binary-encounter-Bethe (BEB) theory on Hartree-Fock orbitals with an ωB97M-V threshold run on gaseous CoCp(SMe2), name: (cyclopentadienyl)(dimethyl sulfide)cobalt (remark: not checked against measurements) finished: electron-impact ionization rate coefficient (Maxwellian electrons, kT = 2 eV) = 1.5e-15 m³/s, electron-impact ionization rate coefficient (Maxwellian electrons, kT = 3 eV) = 7.6e-15 m³/s, electron-impact ionization rate coefficient (Maxwellian electrons, kT = 5 eV) = 3.7e-14 m³/s, electron-impact ionization rate coefficient (Maxwellian electrons, kT = 10 eV) = 1.7e-13 m³/s
binary-encounter-Bethe (BEB) theory on G0W0 levels//ωB97X-D3(BJ) run on gaseous SbH2(NHMe), name: dihydrido(methylamido)antimony (remark: not checked against measurements) finished: electron-impact ionization rate coefficient (Maxwellian electrons, kT = 2 eV) = 4.7e-16 m³/s, electron-impact ionization rate coefficient (Maxwellian electrons, kT = 3 eV) = 3.4e-15 m³/s, electron-impact ionization rate coefficient (Maxwellian electrons, kT = 5 eV) = 1.9e-14 m³/s, electron-impact ionization rate coefficient (Maxwellian electrons, kT = 10 eV) = 9e-14 m³/s
binary-encounter-Bethe (BEB) theory on G0W0 levels//ωB97X-D3(BJ) run on gaseous Zr(CH2SiMe3)Cl3, name: trichloro(trimethylsilylmethyl)zirconium (remark: not checked against measurements) finished: electron-impact ionization rate coefficient (Maxwellian electrons, kT = 2 eV) = 5.9e-16 m³/s, electron-impact ionization rate coefficient (Maxwellian electrons, kT = 3 eV) = 5.6e-15 m³/s, electron-impact ionization rate coefficient (Maxwellian electrons, kT = 5 eV) = 4e-14 m³/s, electron-impact ionization rate coefficient (Maxwellian electrons, kT = 10 eV) = 2.2e-13 m³/s
binary-encounter-Bethe (BEB) theory on G0W0 levels//ωB97X-D3(BJ) run on gaseous IrO2Br, name: bromodioxoiridium (remark: not checked against measurements) finished: electron-impact ionization rate coefficient (Maxwellian electrons, kT = 2 eV) = 2.3e-16 m³/s, electron-impact ionization rate coefficient (Maxwellian electrons, kT = 3 eV) = 2.1e-15 m³/s, electron-impact ionization rate coefficient (Maxwellian electrons, kT = 5 eV) = 1.5e-14 m³/s, electron-impact ionization rate coefficient (Maxwellian electrons, kT = 10 eV) = 7.9e-14 m³/s